Simulation summary

An O atom (bonded to 4 In; 2.66 Å from the defect) at interstitial H (charge +1; as a hydroxyl; nearest metals In at 2.6 Å, In at 2.7 Å, In at 2.7 Å, In at 2.8 Å and In at 3.0 Å) in indium zinc oxide (amorphous, 5 In per 1 Zn) was studied in HSE06 on r2SCAN geometries (remark: such values missed their lab check; a learned potential made the glass), where its electric quadrupole coupling constant C_Q of the O-17 nucleus equals -2.71 MHz. An O atom (bonded to 4 In at 2.06 to 2.28 Å) in non-crystalline In2O3 (defect-free, quenched sample 4) was studied in r2SCAN with semicore states (remark: such values missed their lab check; a learned potential made the glass), where its electric quadrupole coupling constant C_Q of the O-17 nucleus equals -2.51 MHz. Within HSE06 on r2SCAN geometries, an O atom (bonded to 2 In and 2 Zn; 2.72 Å from the defect) at an O vacancy (charge 0; the missing O was bonded to 2 In and 2 Zn; nearest metals In at 1.5 Å, Zn at 1.9 Å, In at 2.6 Å, Zn at 3.0 Å and Zn at 3.0 Å) in indium zinc oxide (amorphous, 1 In per 2 Zn) (remark: such values missed their lab check; a learned potential made the glass) is found to have an electric quadrupole coupling constant C_Q of the O-17 nucleus of 2.30 MHz. An O atom (bonded to 4 Zn; 2.90 Å from the defect) at an O vacancy (charge +2; the missing O was bonded to 1 In and 3 Zn; nearest metals Zn at 2.4 Å, Zn at 2.4 Å, Zn at 2.4 Å, In at 2.6 Å and Zn at 3.1 Å) in In-Ga-Zn oxide (amorphous, 1:1:4 metal atomic ratio) was studied in r²SCAN (remark: such values missed their lab check; a learned potential made the glass; includes a lasting rearrangement of the glass), where its electric quadrupole coupling constant C_Q of the O-17 nucleus equals 3.91 MHz and its electric-field-gradient (EFG) asymmetry η equals 0.45. An O atom (bonded to 1 In, 2 Ga and 1 Zn; 3.75 Å from the defect) at an O vacancy (charge +2; the missing O was bonded to 1 In, 1 Ga and 1 Zn; nearest metals In at 2.1 Å, Zn at 2.2 Å, Ga at 2.4 Å, Zn at 2.9 Å and Zn at 3.0 Å) in non-crystalline InGaZnO4 was studied in LAK on r2SCAN geometries (remark: such values missed their lab check; a learned potential made the glass), where its electric quadrupole coupling constant C_Q of the O-17 nucleus equals -4.22 MHz. Within r²SCAN, an O atom (bonded to 2 In and 1 Ga at 1.95 to 2.13 Å) in In-Ga-Zn oxide (amorphous, 2:3:1 metal atomic ratio) (defect-free, quenched sample 1) (remark: such values missed their lab check; a learned potential made the glass) is found to have an electric quadrupole coupling constant C_Q of the O-17 nucleus of 6.01 MHz and an electric-field-gradient (EFG) asymmetry η of 0.28. Within r2SCAN with semicore states, an O atom (bonded to 3 In and 1 Ga at 1.84 to 2.28 Å) in indium gallium oxide (amorphous, 3 In per 1 Ga) (defect-free, quenched sample 3) (remark: such values missed their lab check; a learned potential made the glass) is found to have an electric quadrupole coupling constant C_Q of the O-17 nucleus of -3.00 MHz. Within r²SCAN, an O atom (bonded to 2 In and 1 Ga at 1.81 to 2.12 Å) in indium gallium oxide (amorphous, 2 In per 1 Ga) (defect-free, quenched sample 1) (remark: such values missed their lab check; a learned potential made the glass) is found to have an electric quadrupole coupling constant C_Q of the O-17 nucleus of 5.39 MHz and an electric-field-gradient (EFG) asymmetry η of 0.30. Within LAK on r2SCAN geometries, an O atom (bonded to 2 In and 2 Zn; 2.95 Å from the defect) at interstitial H (charge -1; as H on metal; nearest metals Zn at 1.7 Å, Zn at 1.7 Å, Ga at 2.6 Å, Zn at 2.7 Å and Ga at 3.0 Å) in amorphous In-Ga-Zn oxide (In:Ga:Zn = 1:3:6) (remark: such values missed their lab check; a learned potential made the glass; usually not the lowest form at this charge) is found to have an electric quadrupole coupling constant C_Q of the O-17 nucleus of 2.43 MHz. An O atom (bonded to 2 In, 1 Ga and 1 Zn at 2.04 to 2.11 Å) in In-Ga-Zn oxide (amorphous, 2:1:1 metal atomic ratio) (defect-free, quenched sample 3) was studied in HSE06 on r2SCAN geometries (remark: such values missed their lab check; a learned potential made the glass), where its electric quadrupole coupling constant C_Q of the O-17 nucleus equals 3.31 MHz. Within LAK on r2SCAN geometries, an O atom (bonded to 3 In and 1 Zn; 2.84 Å from the defect) at an O vacancy (charge +2; the missing O was bonded to 1 In and 3 Zn; nearest metals Zn at 2.3 Å, Zn at 2.3 Å, Zn at 2.5 Å, In at 2.5 Å and Zn at 3.0 Å) in indium zinc oxide (amorphous, 1 In per 1 Zn) (remark: such values missed their lab check; a learned potential made the glass) is found to have an electric quadrupole coupling constant C_Q of the O-17 nucleus of 2.79 MHz. An O atom (bonded to 2 In and 2 Zn; 3.71 Å from the defect) at interstitial H (charge +1; as a hydroxyl; nearest metals Zn at 2.3 Å, In at 2.4 Å, In at 2.5 Å, Zn at 2.6 Å and In at 3.0 Å) in In-Ga-Zn oxide (amorphous, 5:1:6 metal atomic ratio) was studied in r²SCAN (remark: such values missed their lab check; a learned potential made the glass), where its electric quadrupole coupling constant C_Q of the O-17 nucleus equals 1.46 MHz and its electric-field-gradient (EFG) asymmetry η equals 0.10.